Calculated properties

With r²SCAN, we obtain for AcIr3Ge2 (space group P6/mmm) an electrons per atom (filled shells, Ac 6d) of 2.2, a band centre from the Fermi level (filled shells, Ac 6d) of -3.66 eV, an electrons per atom (filled shells, Ac 5f) of 0.5, a band centre from the Fermi level (filled shells, Ac 5f) of -3.49 eV, an electrons per atom (filled shells, Ir 5d) of 8.0 and a band centre from the Fermi level (filled shells, Ir 5d) of -3.04 eV.
Calculations on Cs3HgCd2F9 (space group P-3m1) with r²SCAN yield an electron mass (in the ab plane) of 0.45 m_e and an electron mass (along c) of 0.51 m_e.
With r²SCAN, we obtain for Ni3Rh2B2 (space group C2/m) a plasma frequency of 3.90 eV, a rms Fermi velocity of 2.55 ×10⁵ m/s, a resistivity times mean free path of 9.38 ×10⁻¹⁶ Ω m², a lowest plasma frequency of 3.62 eV, a highest plasma frequency of 4.13 eV and a resistivity times mean free path along best axis of 8.97 ×10⁻¹⁶ Ω m².
With r²SCAN, we obtain for Ag2CdGeS4 (space group I-42m) an elastic constant (C11) of 74.7 GPa, an elastic constant (C12) of 55.9 GPa, an elastic constant (C13) of 53.7 GPa, an elastic constant (C33) of 77.5 GPa, an elastic constant (C44) of 20.2 GPa and an elastic constant (C66) of 25.3 GPa.
Calculations on PdAu4Zn (space group C2/m) with r²SCAN yield an interband ε2 (0.5 eV) of 44, an interband ε2 (0.75 eV) of 19, an interband ε2 (1 eV) of 9.3, an interband ε2 (1.25 eV) of 10, an interband ε2 (1.5 eV) of 9.6 and an interband ε2 (2 eV) of 10.
With r2SCAN+rVV10, we obtain for C16H16BrNO5 (space group P21) a mean electron mass of 18.00 electron masses.
With r2SCAN+rVV10, we obtain for K2TbDyS4 (space group P2/m) a volume of 26 Å³ per atom.
Calculations on Na2AgAsO4 (space group Pmn21) with r²SCAN yield an electrons per atom (filled shells, Ag 4d) of 9.9, a band centre from the valence band top (filled shells, Ag 4d) of -1.36 eV, an electrons per atom (filled shells, As 4s) of 0.5, a band centre from the valence band top (filled shells, As 4s) of -8.45 eV, an electrons per atom (filled shells, As 4p) of 1.2 and a band centre from the valence band top (filled shells, As 4p) of -4.98 eV.
With r²SCAN, we obtain for YAg2Sb2 (space group Cmcm) an interband ε2 (0.5 eV) of 45, an interband ε2 (0.75 eV) of 28, an interband ε2 (1 eV) of 25, an interband ε2 (1.25 eV) of 21, an interband ε2 (1.5 eV) of 18 and an interband ε2 (2 eV) of 14.
Calculations on CsTlY2Se4 (space group P-6m2) with r2SCAN with spin–orbit coupling yield a valence spin splitting of 0.00 meV, a conduction spin splitting of 8 meV and a conduction spin splitting coefficient α of 0.07 eV Å.
With r2SCAN+rVV10, we obtain for Rb3Mg2Br7 (space group Cmmm) a distance to the next valence band of 0.00 eV.
Calculations on Mg4Pd2In3 (space group C2/m) with r²SCAN yield an interband ε2 (0.5 eV) of 86, an interband ε2 (0.75 eV) of 58, an interband ε2 (1 eV) of 40, an interband ε2 (1.25 eV) of 29, an interband ε2 (1.5 eV) of 28 and an interband ε2 (2 eV) of 19.